Within r²SCAN, ZrNbNi2 (Pm) (-1.2% uniaxial strain along [010]) is found to have a density of states within about 0.2 eV of the Fermi level of 1.004 states/eV per atom, a mean Fermi velocity of 2.056 10⁵ m/s, an energy relative to the unstrained cell of 0.884 meV/atom and a uniaxial stress, positive in tension of -1.444 GPa.